Simulation summary

Task: estimate the HSE06 on r2SCAN geometries result for copper interstitial in amorphous Si2N2O (mean over cells' lowest sites) (remark: not checked against measurements; a learned potential made the glass; the guest binds to a flaw of the glass in some cells).
Answer: transition level ε(-1/+1) measured from the VBM 2.72 eV